First-principles data

- Sc4Pt2AgZn (space group No. 166), (11-20) slab, 7.0 Å thick: HSE06 (remark: doubtful: it includes the strain energy of another functional's geometry) specific surface energy 1.28 J m⁻²
- Hf2MoPtSi2 (space group Pmc21), (110) surface, 10.1 Å film: MACE-MPA-0 (machine-learned potential) specific surface energy 2.39 J m⁻²
- BaSrPtZn (space group R3m), (11-20) surface, 6.7 Å film: SevenNet-0 (machine-learned potential) specific surface energy 0.38 J m⁻²
- Rb4Hg2O (space group C2/m), (010) surface, 8.5 Å film: r²SCAN+D3(BJ)-ATM (remark: doubtful: the cells may differ in a second way, such as a distortion that only some of them made, so their differences needn't come from the stated change) specific surface energy 0.22 J m⁻²
- ScBi2S4Cl (space group No. 12), (010) slab, 7.8 Å thick: HSE06 specific surface energy 0.39 J m⁻²
- CsIBr2 (space group R-3m), (11-20) surface, 9.6 Å film: r²SCAN specific surface energy 0.09 J m⁻²
- Ca2Ag3In2 (space group No. 12), (001) slab, 13.1 Å thick: PBEsol specific surface energy 0.97 J m⁻²
- In2ZrTe3 (space group No. 12), (010) slab, 12.8 Å thick: vdW-DF-cx (remark: doubtful: it includes the strain energy of another functional's geometry) specific surface energy 0.63 J m⁻²
- ReO3 (space group P6/mmm), (10-10) surface, 15.4 Å film: HSE06 (remark: doubtful: it includes the strain energy of another functional's geometry) specific surface energy 1.10 J m⁻²
- YSc2S3 (space group No. 164), (11-20) slab, 5.6 Å thick: LDA (remark: doubtful: it includes the strain energy of another functional's geometry) specific surface energy 1.30 J m⁻²
- TiTa2NbC4 (space group No. 119), (100) slab, 8.8 Å thick: HSE12s (remark: doubtful: it includes the strain energy of another functional's geometry) specific surface energy 1.70 J m⁻²
- Ta2Nb (space group No. 164), (10-10) slab, 12.0 Å thick: PET-MAD-S 1.6 (machine-learned potential) specific surface energy 2.87 J m⁻²